DFT results

Within r²SCAN+SOC, half-Heusler YPdSb in F-43m ((001) plane strained biaxially by -2.4%) is found to have an atomic volume of 23.1 Å3/atom.